## non-crystalline As42Te39Se19
r2SCAN+rVV10 results
remark: a learned potential made the glass
specific heat capacity in the harmonic approximation at 500 K: 0.256 J/g·K
specific heat capacity in the harmonic approximation at 600 K: 0.257 J/g·K